Compound  Space group  Method  Result
Ag2HgMnCl6  R3  r²SCAN+U+rVV10  electron density-of-states effective mass 0.51 mₑ; conduction band effective density of states N<sub>c</sub> at 300 K 9.1e+18 cm⁻³; energy offset of the next same-spin conduction band 0.60 eV; hole effective mass m<sub>p</sub>* 4.2 mₑ; effective hole mass for density of states calculations 5.5 mₑ; effective density of states in the valence band at 300 K 3.2e+20 cm⁻³
yttrium chromium oxide (YCr<sub>2</sub>O<sub>6</sub>)  P-31m, No. 162  r²SCAN+U  logarithmic derivative of the magnetic moment with respect to volume 0.73; incompressibility K 162 GPa
intermetallic Ti<sub>12</sub>ZnIn<sub>3</sub>  P4/mmm, No. 123  DFT (r2SCAN)  magnetic moment per atom 1.10 Bohr magnetons per atom
CsSbSe<sub>2</sub>  P2<sub>1</sub>/c, No. 14  r²SCAN+rVV10  B<sub>0</sub> 19 GPa
plutonium aluminum boride (PuAlB<sub>4</sub>)  Pbam, No. 55  DFT (r2SCAN)  Pu spin moment magnitude (with SOC) 4.18 μB
VCrFe6  Pm-3  DFT (r2SCAN)  Im ε<sub>inter</sub> at ħω = 3 eV 22; Im ε<sub>inter</sub> at ħω = 5 eV 7.8
CdCl2-type nickel iodide  -  r²SCAN+U+rVV10 shifted to the HSE06 gap  static refractive index n(0) 2.39; electronic contribution to the dielectric constant 5.69; refractive index at 589 nm 2.59; birefringence in the long-wavelength limit 0.094; optical birefringence at 589 nm 0.117; direct absorption onset at α = 1 μm⁻¹ 2.73 eV
intermetallic Y<sub>4</sub>CoIn<sub>3</sub>  P4/mmm, No. 123  DFT (r2SCAN)  principal component of the electric field gradient at the cobalt site 2.85 ×10²¹ V/m²; asymmetry parameter η of the Co EFG tensor 0.00; magnitude of the Co quadrupole coupling constant 29.0 MHz; highest Co NQR frequency 6.21 MHz
Y6FeI10  P-1  r²SCAN+rVV10  formation energy from the elements -1.33 eV atom⁻¹
intermetallic MgIrSn  F-43m, No. 216  DFT (r2SCAN)  formation energy from the elements -0.40 eV atom⁻¹
rubidium silver lead fluoride (RbAg<sub>2</sub>Pb<sub>2</sub>F<sub>7</sub>)  Immm, No. 71  hybrid DFT (HSE06)  theoretical minimum direct band gap 4.28 eV; theoretical band gap including spin-orbit coupling 2.71 eV; theoretical smallest same-k valence-to-conduction gap with SOC 4.19 eV
cesium mercury cadmium fluoride (Cs<sub>3</sub>Hg<sub>2</sub>CdF<sub>9</sub>)  P-3m1, No. 164  DFT (r2SCAN)  electron density-of-states effective mass 0.41 mₑ; conduction band effective density of states N<sub>c</sub> at 300 K 6.5e+18 cm⁻³; CB1–CB2 separation 2.58 eV; hole effective mass m<sub>p</sub>* 1.0 mₑ; effective hole mass for density of states calculations 6.7 mₑ; effective density of states in the valence band at 300 K 4.3e+20 cm⁻³
CuPtSbS3  P212121  DFT (r2SCAN)  magnitude of the Sb quadrupole coupling constant 280 MHz; highest Sb NQR frequency 80.4 MHz
NaMnZr2F11  C2/m  r²SCAN+U  elastic constant C<sub>44</sub> 23.8 GPa; elastic constant C<sub>55</sub> 50.9 GPa; elastic constant C<sub>66</sub> 9.4 GPa; elastic constant C<sub>15</sub> 25.0 GPa; elastic constant C<sub>25</sub> -14.9 GPa; elastic constant C<sub>35</sub> -45.6 GPa
intermetallic Ti<sub>2</sub>Ru  I4/mmm, No. 139  DFT (r2SCAN)  principal component of the electric field gradient at the titanium site 0.84 ×10²¹ V/m²; asymmetry parameter η of the Ti EFG tensor 0.00; magnitude of the Ti quadrupole coupling constant 5.02 MHz; highest Ti NQR frequency 1.08 MHz; principal component of the electric field gradient at the ruthenium site -0.46 ×10²¹ V/m²; asymmetry parameter η of the Ru EFG tensor 0.00
C<sub>8</sub>H<sub>8</sub>Cl<sub>2</sub>CuN<sub>4</sub>O<sub>8</sub>  C2/c, No. 15  r²SCAN+rVV10  G 14.6 GPa; Young's modulus (Y) 37.7 GPa; transverse contraction ratio 0.29; density 2.20 g/cm^3; incompressibility K 23.5 GPa; universal anisotropy index A^U 2.8